Simulation summary

* ordered PbS0.5Se0.5 in R-3m, No. 166, (11-20)-oriented surface, d_slab = 8.5 Å: rev-vdW-DF2 electron affinity χ 3.70 eV
* Hf3ZrO8 in I-42m, neutral Zr-on-Hf antisite (4-fold site), 24-atom cell: DFT-PBEsol calculated maximum bandgap in the neighbourhood of the Fermi energy 4.370 eV, calculated ε(lowest unoccupied) − ε(highest occupied) 4.370 eV
* Cl18 Pb1 Si2 Zn3, 2D sheet: DFT-r2SCAN hole effective mass (harmonic mean over directions) 2.451 m0
* ordered In0.8Ga0.2P in R3m, No. 160, (11-20)-oriented surface, d_slab = 4.1 Å: DFT-r2SCAN electron affinity χ 3.55 eV